Computed values

beta-Na2U2O7 was studied in r2SCAN shifted to the HSE06 gap with spin–orbit coupling, where its RI at 589 nm (along b) equals 1.99, its refractive index at 589 nm in a direction 38° from the a axis equals 2.01 and its n at 589 nm along the indicatrix axis 17° from the crystallographic c axis equals 2.03.